First-principles data

Calculations on the complex formed by N at a substitutional site and Au at a substitutional site in silicon (charge -1, spin 1/2, about Cs symmetry, nucleus: Si with 4 Si at 2.36 Å, 5.87 Å from the atom with the most spin, mean of 2 alike) with PBEsol on HSE06 geometries (remark: the isotropic part lacks core polarization) yield a ²⁹Si a_iso of -8.34 MHz and an A_dip(²⁹Si) (A∥ = A_iso + 2A_dip) of -1.99 MHz.
Calculations on Ni on Si's site in 4H-SiC (P63mc) (4H polytype, charge -2, spin 1, on the hexagonal site of Si, about C3v symmetry, nucleus: Si with 4 C at 1.83 to 1.91 Å, 3.06 Å from the atom with the most spin, mean of 6 alike) with PBEsol on HSE06 geometries (remark: the isotropic part lacks core polarization) yield a ²⁹Si a_iso of -2.13 MHz and an A_dip(²⁹Si) (A∥ = A_iso + 2A_dip) of 0.41 MHz.